First-principles data

TaS2, 2D form, biaxial strain ε∥ = +1% | DFT-PBEsol | WF 6.0 eV
trigonal Te in P3121, (0001) face, 11.9 Å slab | DFT-PBE | WF 5.5 eV [measured: Te (A8, P3121): work function = 4.76 eV (photoelectric)]
orthorhombic TiGeSi in Imm2, (0 1 0) face, 5.2 Å slab | vdW-DF-C09 | WF 4.1 eV
trigonal Al3NiPt in P3m1, (11-20) face, 4.1 Å slab | DFT-PBE | WF 4.7 eV
BaAgO2 in Cmcm, (001) surface, 6.6 Å film | rev-vdW-DF2 | WF 3.7 eV
anti-CdI2-type Ta2C, (10-10) face, 8.0 Å slab | DFT-PBEsol | WF 3.8 eV
hexagonal Cd2Th in P6/mmm, (11-20) face, 15.1 Å slab | DFT-PBEsol | WF 4.0 eV
FeSi-type RuGe, (0 0 1) face, 4.8 Å slab | revPBE | WF 4.4 eV
PbGe in F-43m, (110) surface, 9.1 Å film | DFT-PBE | WF 4.3 eV
RhTe2 in Pa-3, (001) surface, 12.9 Å film | rVV10 | WF 4.6 eV
cubic MnCo in Pm-3m, (1 1 0) face, 9.9 Å slab | DFT-PBEsol | WF 4.8 eV
NiPtGe2, (010) thin film, about 11 Å thick, orientation given in the ordered crystal's axes, with silicon in place of the outermost germanium | DFT-PBEsol | WF 4.8 eV